First-principles data

Crystal, Symmetry, Case, Theory, Remark, Result
electron attachment to an isolated (SiCl3)2O molecule with dissociation into neutral SiCl3O and the SiCl3⁻ anion, -, parent molecule: hexachlorodisiloxane, ωB97M-V//ωB97X-D3(BJ), not checked against measurements, thermochemical reaction threshold ΔE(0 K) 2.92 eV
Si (elemental silicon), -, "C-vacancy complex (V_{Si}–C_{Si}), spin-polarized, total moment 1 μB at charge state +1 and 0 μB at charge state 0", DD-r2SCAN, "the spin is unsure; may be a broken-symmetry spin state; such barriers missed their lab check, and real ones can be far lower", "Marcus activation energy for electron capture by the defect in charge state +1 1.00 eV; hole capture barrier E_b (classical, CCD, initial charge state q = 0) 0.01 eV; Marcus barrier for hole capture in charge state 0 0.00 eV"
reactant complex of the gas-phase protolysis Ru(EtCp)2 + HCOOH → Ru(EtCp)(HCOO) + EtCpH, -, singlet; EtCpH: 1-ethylcyclopentadiene, r2SCAN-D4//ωB97X-D3(BJ), not checked against measurements, enthalpy relative to the separated reactants at 298 K -33.3 kJ/mol
α-cristobalite SiO2(101) with 4.9 NH2 per nm², -, "band of the antisymmetric C-H stretch of CH3 bonded to N (the lower in wavenumber of 2 such; 3 modes per cell) at the reacting site after the step N-H* + Hf(NEtMe)4 → N-Hf(NEtMe)3* + HNEtMe, 1.6 nm² cell", PBEsol, such values missed their lab check in r2SCAN+rVV10; one of several forms of this termination; the product may have lower forms, intensity-weighted band centre (harmonic) 2894 cm-1
low-density a-InGaZnO4 (ρ = 5.53 g/cm³), -, "Ga atom (neighbours O at 1.83, 1.87 and 1.95 Å; nearest metal Ga at 2.76 Å; 1.83 Å from the defect) with the most spin in its sphere at an O vacancy (charge +1; the missing O was bonded to 3 In and 1 Ga; nearest metals Ga at 1.8 Å, In at 2.3 Å, In at 2.5 Å, In at 2.7 Å and Ga at 3.3 Å)", LAK on r2SCAN geometries, a learned potential made the glass; this form is never the stable one in HSE06, integrated s spin density within the atom's PAW sphere 0.152 electrons; on-site p spin magnetisation within the PAW radius 0.127 electrons; n_d↑ − n_d↓ in the atom's PAW sphere -0.004 electrons
a-InGaZnO (In:Ga:Zn = 3:1:2), -, "O atom (bonded to 2 Ga and 2 Zn at 1.89 to 2.01 Å), defect-free quenched configuration #1", LAK on r2SCAN geometries, such values missed their lab check; a learned potential made the glass, ¹⁷O quadrupolar coupling constant C_Q 2.24 MHz
Ta, Im-3m, "Sn on Ta's site next to a vacancy of Ta, in the lowest form on its migration path", r2SCAN, a rival form or path lies close; the same calculation in PBEsol missed its lab check, relaxation volume ΔV_rel -5.4 Å^3
bare α-Al2O3(0001), -, "surface Al atom (bonded to 5 O; 1.6 Å below the adsorbate-free surface's top heavy atom) beside reacted MoF6 (split into F4Mo (on Al and O) and 2 × F (on Al)), coverage 0.73 per nm²", r2SCAN+rVV10, other products may be lower, distance from Al to its nearest bonded O neighbour 1.75 Å; d_max(Al–O) 2.09 Å
bare Cu(111) slab, -, "reaction C2H5S* + H2O → EtSH + OH* at a full inhibitor layer of ethanethiol (bound by EtSH → C2H5S* + ½ H2; 6.1 per nm²), A = 1.48 nm² per cell", r2SCAN+rVV10, -, d_TS(H–S) of the bond formed in the reaction 1.46 Å; O–H separation at the saddle point for the bond that breaks 1.44 Å; S-Cu interatomic distance at the TS geometry (min. of 3 bonds broken in the reaction) 2.39 Å; longest sulfur–copper distance in the transition state among the 3 such bonds broken in the reaction 3.44 Å; lower limit of the transition-state imaginary frequency 201 cm-1; ΔZPE‡ relative to the separated reactants -0.02 eV
the gas-phase reaction Si(CH3)3(N(CH3)2) + SiF(OH)(OSiH3)2 → Si(CH3)3(OSiF(OSiH3)2) + HN(CH3)2, -, second reactant: a molecular model of a silanol beside a fluoride; surface modeled: silica, PBE0-D3(BJ)//ωB97X-D3(BJ), not checked against measurements, H(products) − H(reactants) at 298 K -74.4 kJ/mol
gaseous Nb(SH), -, name: (sulfanyl)niobium, ωB97M-V//ωB97X-D3(BJ), not checked against measurements; a ground state's spin is unsure, adiabatic electron affinity EA_ad 0.93 eV; vertical electron detachment energy of the anion 0.94 eV
bare Ru(0001) slab, -, "reaction [C6H6N]* + Ru(PhEt)(Et-chd) → [C6H6N]Ru(PhEt)* + Et-chd (Ru(PhEt)(Et-chd) = (1-ethyl-1,4-cyclohexadiene)(ethylbenzene)ruthenium) at a full inhibitor layer of aniline (bound by aniline → C6H6N* + ½ H2; 1.9 per nm²), lateral cell area 1.57 nm², under 10 Pa of gas", transition-state theory on rev-vdW-DF2//r2SCAN+rVV10, "not checked against measurements; from a constrained structure, not a true saddle; the true top may be higher; with estimated vibrations", "Arrhenius parameter E_a for the rate constant from the adsorbed state at 250 °C 1.57 eV; common logarithm of the forward reaction rate coefficient (per second, from the adsorbed state) at 250 °C -0.1; decadic logarithm of the reaction probability per incident molecule at 250 °C -11.2"